Sc2Co2Sn in Immm | r²SCAN | unscreened free-carrier plasma energy ħω_p: 3.10 eV | smallest eigenvalue of the unscreened plasma frequency tensor: 1.97 eV | lowest plasmon frequency: 14.18 eV | fraction of incident sunlight absorbed by an opaque specimen: 45 % | luminous transmittance T_lum for a 10 nm thin film: 23 % | hyperbolic spectral bandwidth Δ(ħω): 0.00 eV
barium strontium yttrium oxide Ba2SrYO4 in #10 | r²SCAN | unscreened free-carrier plasma energy ħω_p: 3.55 eV | smallest eigenvalue of the unscreened plasma frequency tensor: 2.59 eV | lowest plasmon frequency: 2.11 eV | transparency window width above the plasmon energy: 2.80 eV | fraction of incident sunlight absorbed by an opaque specimen: 58 % | luminous transmittance T_lum for a 10 nm thin film: 90 %
Ta3Mo2Fe in P4/mmm | r²SCAN | unscreened free-carrier plasma energy ħω_p: 4.78 eV | smallest eigenvalue of the unscreened plasma frequency tensor: 3.43 eV | lowest plasmon frequency: 22.67 eV | fraction of incident sunlight absorbed by an opaque specimen: 37 % | luminous transmittance T_lum for a 10 nm thin film: 19 % | hyperbolic spectral bandwidth Δ(ħω): 0.00 eV
Ti-Co-Ga compound TiCo4Ga3 in #139 | r²SCAN | unscreened free-carrier plasma energy ħω_p: 3.82 eV | smallest eigenvalue of the unscreened plasma frequency tensor: 0.94 eV | lowest plasmon frequency: 17.83 eV | fraction of incident sunlight absorbed by an opaque specimen: 49 % | luminous transmittance T_lum for a 10 nm thin film: 21 % | hyperbolic spectral bandwidth Δ(ħω): 0.42 eV
Hg2PaF6 in P-31m | r²SCAN | unscreened free-carrier plasma energy ħω_p: 2.86 eV | smallest eigenvalue of the unscreened plasma frequency tensor: 0.21 eV | lowest plasmon frequency: 1.68 eV | interband absorption onset energy: 2.88 eV | transparency window width above the plasmon energy: 1.20 eV | fraction of incident sunlight absorbed by an opaque specimen: 67 %
Sr3MgZn8 in R3m | r²SCAN | unscreened free-carrier plasma energy ħω_p: 4.35 eV | smallest eigenvalue of the unscreened plasma frequency tensor: 4.07 eV | lowest plasmon frequency: 10.75 eV | plasmonic figure of merit −ε′/ε″ at 633 nm: 0.97 | fraction of incident sunlight absorbed by an opaque specimen: 25 % | luminous transmittance T_lum for a 10 nm thin film: 23 %
Ti-Nb-Pt compound Ti4Nb3Pt2 in #164 | r²SCAN | unscreened free-carrier plasma energy ħω_p: 3.41 eV | smallest eigenvalue of the unscreened plasma frequency tensor: 2.94 eV | lowest plasmon frequency: 13.96 eV | plasmonic figure of merit −ε′/ε″ at 633 nm: 0.32 | fraction of incident sunlight absorbed by an opaque specimen: 33 % | luminous transmittance T_lum for a 10 nm thin film: 12 %
tantalum aluminum germanide Ta6AlGe in #200 | r²SCAN | unscreened free-carrier plasma energy ħω_p: 4.29 eV | lowest plasmon frequency: 20.06 eV | fraction of incident sunlight absorbed by an opaque specimen: 41 % | luminous transmittance T_lum for a 10 nm thin film: 16 % | mean interband ε″ (800–2500 nm): 36
Ti-Pt-Ga compound Ti2PtGa2 in #127 | r²SCAN | unscreened free-carrier plasma energy ħω_p: 2.23 eV | smallest eigenvalue of the unscreened plasma frequency tensor: 1.89 eV | lowest plasmon frequency: 17.03 eV | fraction of incident sunlight absorbed by an opaque specimen: 47 % | luminous transmittance T_lum for a 10 nm thin film: 20 % | hyperbolic spectral bandwidth Δ(ħω): 0.00 eV
LaIr2Si4 in Pnma | r²SCAN | unscreened free-carrier plasma energy ħω_p: 3.02 eV | smallest eigenvalue of the unscreened plasma frequency tensor: 1.63 eV | lowest plasmon frequency: 17.76 eV | fraction of incident sunlight absorbed by an opaque specimen: 52 % | luminous transmittance T_lum for a 10 nm thin film: 25 % | hyperbolic spectral bandwidth Δ(ħω): 0.00 eV
Sc3ZrAl8 in P3m1 | r²SCAN | unscreened free-carrier plasma energy ħω_p: 3.01 eV | smallest eigenvalue of the unscreened plasma frequency tensor: 2.64 eV | lowest plasmon frequency: 15.39 eV | fraction of incident sunlight absorbed by an opaque specimen: 41 % | luminous transmittance T_lum for a 10 nm thin film: 18 % | hyperbolic spectral bandwidth Δ(ħω): 0.00 eV
Nb-Co-Ru compound NbCoRu in #194 | r²SCAN | unscreened free-carrier plasma energy ħω_p: 4.24 eV | smallest eigenvalue of the unscreened plasma frequency tensor: 4.02 eV | lowest plasmon frequency: 10.09 eV | fraction of incident sunlight absorbed by an opaque specimen: 39 % | luminous transmittance T_lum for a 10 nm thin film: 10 % | hyperbolic spectral bandwidth Δ(ħω): 0.00 eV